DFT results

In experiments on Fe (phase not stated), the mean surface energy is 2 J/m² (at elevated temperature).
Task: estimate the PET-OMat-S (machine-learned potential) result for the (001) face of iron [Fm3̄m] (10.3 Å thick film).
Answer: surface energy per unit area 2.59 J m-2

Q: What does DFT-PBE give for H substituting for N (H_N) in Hf₂CN [P4/mmm] (site fraction 1/8)?
A: The a is 3.252 Å, the c is 4.585 Å, the average distance from the dopant site to its 6 nearest neighbors is 2.388 Å and the atomic volume change ΔΩ/Ω0 is 0.263 %.

Q: What does RPBE give for the (001) face of Ta₂NbC₃ (tantalum niobium carbide) [Immm] (14.3 Å thick film)?
A: The electronic DOS in a window of about ±0.2 eV centered on the Fermi energy is 0.404 states/eV per atom.

Q: What does DFT-PBEsol give for the Ti-Mn-Zn-Pb compound TiMnZnPb [Pmm2]?
A: The atomic volume is 16.9 Å³ per atom.

Q: What does DFT-PBEsol give for a sheet of Ge2SbBiSe5 [P3m1] (1 layer) (remark: doubtful)?
A: The IP is 5.38 eV.

In the lab, AgCl (Fm-3m) shows an ionisation energy of 7.55 eV (UPS).
Task: estimate the DFT (r2SCAN) result for the (001) face of rock-salt silver(I) chloride (11.2 Å thick film).
Answer: IP 5.83 eV

Task: estimate the DFT-PBE result for a neutral vacancy on the Ga sublattice (V_Ga) (site 3 of 3) in ScGa₃Al₂N₆ (scandium gallium aluminum nitride) [Cm] (36-atom simulation cell) (remark: doubtful).
Answer: total spin magnetic moment of the cell 3 μ_B

Q: What does rev-vdW-DF2 give for Mo₄S₅SeTe₂ [Cm]?
A: The ΔEf is -0.78 eV per atom.

Task: estimate the DFT-PBEsol result for Ge substituting for Si (Ge_Si) (next to 1 Nb, 5 Pt and 2 Si) in NbPt₂Si₃ (niobium platinum silicide) [Pmc2₁] (site fraction 1/12).
Answer: substitutional energy 0.46 eV

Q: What does DFT (LDA) give for MnCoS2 [R-3m]?
A: The electronic DOS in a window of about ±0.2 eV centered on the Fermi energy is 0.847 states/eV per atom, the mean carrier speed at the Fermi energy is 2.833 10⁵ m/s, the spin polarisation of the electronic states near the Fermi level is -44.11 % and the maximum local spin moment is 3.756 μ_B.

Q: What does RPBE give for the (112̄0) face of In₂PSb [R3m] (8.9 Å thick film)?
A: The IP is 4.76 eV.

Q: What does DFT-PBEsol give for the (11-20) surface of PbSb2O6-type CaSb2O6 [P-31m] (10.5 Å film)?
A: The mean distance to the closest neighbouring atom is 2.003 Å, the film thickness measured between the outermost atomic centers is 9.882 Å and the minimum atomic pair distance r_min is 1.868 Å.